Crystal  System  Functional  Remark  Energy of mixing from GaSe and GaTe as such sheets [meV/atom]
Ga2TeSe  isolated sheet  CHGNet 0.3.0 (machine-learned potential)  doubtful: the cell and its end members may not have kept one structure  11.08